Calculated properties

* free-standing HfO$_2$ slab (parent phase: polar orthorhombic Pca21, orientation: (100), cation layers: 6), polar c axis, coverage of 2 HCl per 25 Å² on each face: r²SCAN on r²SCAN+rVV10 geometries (remark: not checked against measurements) E$_{surf}$ (mean of both faces, relative to the crystal and free HCl at 0 K) 0.04 J/m², E$_{rel}$ w.r.t. monoclinic P21/c bulk and HCl(g) at 0 K 71.3 meV per cation, polymorph energy of the bulk from which the slab was cut, measured from the monoclinic (P21/c) bulk 61.7 meV per cation, E$_{ads}$ per HCl on the clean slab (negative if exothermic) -1.313 eV
* a free-standing (112) film of 8 cation layers cut from tetragonal (P42/nmc) Hf0.5Zr0.5O2, indexed on a 3.6 × 3.6 × 5.2 Å cell, Hf and Zr in alternate planes, 2×1 cell, bare: one-shot HSE06 on r²SCAN+rVV10 orbitals and geometries (remark: not checked against measurements; it may have no barrier to the lower form; only metastable) E$_{surf}$ (mean of both faces) 1.60 J/m², total energy relative to the bulk m-phase (P21/c) 583.2 meV per cation
* NiSi$_2$ (nickel disilicide) (Fm$\bar{3}$m), (311) facet, outer planes as cut: Si/Si/Ni/Si at depths of 0.0/0.8/1.2/1.6 Å: r²SCAN+rVV10//rev-vdW-DF2 (remark: not checked against measurements) E$_{surf}$ (at mid-range chemical potentials) 1.83 J/m²
* PtSi (platinum monosilicide) (Pnma), (110) facet, outer planes as cut: Si/Pt/Pt/Si at depths of 0.0/0.5/0.6/1.1 Å, axes: 5.7 × 3.6 × 6.0 Å: optB88-vdW//rev-vdW-DF2 (remark: not checked against measurements) E$_{surf}$ 1.47 J/m²